We ran DFT-LDA on TiCoNi2Al4 in P4/mmm (remark: doubtful: it includes the strain energy of another functional's geometry) and found that its formation energy is -0.55 eV per atom.
We ran PET-OMat-S (machine-learned potential) on Co2In3 in P-3m1 and found that its formation energy is 0.06 eV per atom.
When CaMnZnF6 in P312 is calculated with HSE06 hybrid DFT, the largest spin moment on one atom is 4.647 μB.
We ran OFR2 on Ti3Cu4SiGe in #189 and found that its calculated band gap is 0.00 eV.
When ScAuSn in #62 is calculated with AM05 (remark: doubtful: it includes the strain energy of another functional's geometry), the formation energy is -0.65 eV per atom.
When Cs2NaVI6 in #164 is calculated with HSE06 hybrid DFT, the largest spin moment on one atom is 2.024 μB.
We ran DFT (PBEsol) on Pb4GeS2Se3 in #166 (constrained to the Pb4SnS2Se3 lattice) (remark: doubtful: the gap is so narrow that the bands may be inverted) and found that its hole mass (harmonic mean over directions) is 0.097 m_e.
We ran DFT (PBEsol) on ScCrFe2C in #123 and found that its lowest optical phonon at the zone centre (negative if imaginary) is 157.2 cm⁻¹.